Simulation summary

BHOCH(CH2N(CH3)2)(CH3) adsorbed on Cu(111)
functional: rev-vdW-DF2
q_Bader(ads): -0.10 e
work function change upon adsorption at one adsorbate per 0.9 nm²: -1.22 eV
highest unscaled harmonic adsorbate frequency ω_max: 3034 cm^-1

CHCHCHC* on Co(0001)
functional: rev-vdW-DF2
q_Bader(ads): -0.96 e
work function change upon adsorption at one adsorbate per 0.85 nm²: -0.60 eV
highest unscaled harmonic adsorbate frequency ω_max: 3060 cm^-1

AlH(CH3)2 adsorbed on Al-terminated θ-CuAl2(001) precovered with 15.7 Al per nm², surface cell area 1.46 nm²
functional: rev-vdW-DF2
q_Bader(ads): -0.23 e
ΔΦ_ads: 0.01 eV
highest unscaled harmonic adsorbate frequency ω_max: 2994 cm^-1

Me2AlCl on Cl-terminated Ge(111) (one Cl per top-layer Ge atom), adsorbed without dissociation, 0.80/nm²
functional: r2SCAN+rVV10
total Bader charge summed over the adsorbate atoms, net of nuclear charge: 0.02 e
vacuum level shift ΔE_vac due to adsorption: 0.09 eV

NH2NH* on Ni(111)
functional: rev-vdW-DF2
q_Bader(ads): -0.29 e
work function change upon adsorption at one adsorbate per 0.85 nm²: -1.21 eV
highest unscaled harmonic adsorbate frequency ω_max: 3368 cm^-1

CH adsorbed on Rh(211) already carrying 16.9 O adatoms per square nanometre, surface cell area 1.07 nm²
functional: rev-vdW-DF2
remark: the surface itself rearranges; an adsorbed state may be short-lived; the layer has a lower arrangement that the search missed; may include a further rebuilding of the surface; the layer is metastable
q_Bader(ads): -0.16 e
ΔΦ_ads: -0.31 eV
highest unscaled harmonic adsorbate frequency ω_max: 2970 cm^-1

cyclo[C(CH2CH3)CH2CH2CHCH] adsorbed on Si-terminated CoSi2(111)
functional: rev-vdW-DF2
q_Bader(ads): -0.47 e
work function change upon adsorption at one adsorbate per 1.12 nm²: -0.56 eV
highest unscaled harmonic adsorbate frequency ω_max: 3091 cm^-1

TiCl4 adsorbed on freestanding graphene, adsorbed without dissociation, 0.77/nm²
functional: r2SCAN+rVV10
total Bader charge summed over the adsorbate atoms, net of nuclear charge: -0.05 e
change in work function on adsorption (ΔΦ): 0.54 eV

AlO* on Mo(321)
functional: rev-vdW-DF2
q_Bader(ads): -0.36 e
work function change upon adsorption at one adsorbate per 1.11 nm²: 0.05 eV
highest unscaled harmonic adsorbate frequency ω_max: 564 cm^-1

CHCHC* on Ru(0001)
functional: rev-vdW-DF2
q_Bader(ads): -0.80 e
work function change upon adsorption at one adsorbate per 1.02 nm²: -0.34 eV
highest unscaled harmonic adsorbate frequency ω_max: 3014 cm^-1

AlMe2(OiPr) adsorbed on bare bixbyite Y2O3(111), adsorbed without dissociation, 0.52/nm²
functional: r2SCAN+rVV10
total Bader charge summed over the adsorbate atoms, net of nuclear charge: -0.01 e
vacuum level shift ΔE_vac due to adsorption: 0.03 eV

atomic Ru adsorbed on Al-terminated RuAl(100) precovered with 7.4 Al per nm², surface cell area 1.07 nm²
functional: rev-vdW-DF2
q_Bader(ads): -2.85 e
ΔΦ_ads: 0.05 eV
highest unscaled harmonic adsorbate frequency ω_max: 177 cm^-1